Computed values

transition-state theory with Eckart tunneling on PBE0-D3(BJ)//ωB97X-D3(BJ) run on O-transfer channel of the gas-phase Pt(CH3)2(CO)2 + N2O reaction leading to PtO(CH3)2(CO)2 + N2 (remark: the same calculation in ωB97M-V missed its lab check on rates; a far lower saddle may exist) finished: log₁₀ of the rate coefficient in cm³ molecule⁻¹ s⁻¹ at 100 °C in the high-pressure limit = -46.6, log₁₀ of the rate coefficient in cm³ molecule⁻¹ s⁻¹ at 200 °C in the high-pressure limit = -39.5, log₁₀ of the rate coefficient in cm³ molecule⁻¹ s⁻¹ at 300 °C in the high-pressure limit = -34.8, log₁₀ of the rate coefficient in cm³ molecule⁻¹ s⁻¹ at 400 °C in the high-pressure limit = -31.4
r2SCAN with a full core hole run on amorphous In-Ga-Zn oxide (In:Ga:Zn = 10:1:1), O atom (neighbours Ga at 1.84 Å (which has 4 O), In at 2.02 Å (6 O), In at 2.10 Å (6 O); 2.98 Å from the defect) at an O vacancy (charge 0; the missing O was bonded to 2 Ga and 1 Zn; nearest metals Ga at 1.5 Å, Ga at 1.7 Å, Zn at 2.1 Å, Ga at 3.2 Å and In at 3.5 Å), 1 eV broadening, energy scale calibrated to ZnO's measured peak (remark: such values missed their lab check; a learned potential made the glass; it may ionize in a larger cell) finished: rising-edge energy at 0.25 Mb in the O K-edge absorption spectrum = 532.07 eV, center of gravity of the O K-edge absorption from 528 to 548 eV = 538.84 eV, photon energy of the 1st of 2 absorption maxima at the oxygen K edge = 533.5 eV, position of the 2nd of 2 oxygen K-edge absorption peaks = 538.1 eV
DFT (PBEsol) run on β-Si3N4(0001) functionalized with NH2 at 6.0/nm² and NH at 6.0/nm², band of the twist of NH2 bonded to Hf and Si (mixed with the rock of NH2 bonded to Hf and Si; the lower in wavenumber of 2 such; one mode per cell) at the reacting site after the step N-H* + N-HfCl3* → (N)2HfCl2* + HCl (earlier: HfCl4 binds at N-H and loses Cl as HCl), 1.5 nm² cell (remark: not checked against measurements; another conformer than in r2SCAN+rVV10; the product may have lower forms; rough, from few k-points) finished: absolute IR intensity A per cell (E ∥ surface, both directions summed) = 11 km/mol
PW6B95-D3(BJ)//ωB97X-D3(BJ) run on homogeneous gas reaction RuOF4 + HBr → Ru(OH)BrF4 (addition route) (remark: not checked against measurements; spin-contaminated; part of the path wasn't followed, so the barrier may be higher; a far lower saddle may exist) finished: activation enthalpy at 298 K relative to the separated reactants on the triplet surface = 108.6 kJ/mol